monoclinic HfO2 (P21/c, #14), Ti on the Hf site paired with S on the O site, charge +2, on the O site with 3 Hf at 2.04 to 2.14 Å, atom: Ti with 6 O at 1.94 to 2.19 Å and 1 S at 2.33 Å, part of the defect by r2SCAN ΔSCF (remark: such values missed their lab check, which had only other elements) => initial-state component of the Ti 2p XPS chemical shift, referenced to titanium substituting for hafnium in the 0 charge state 0.09 eV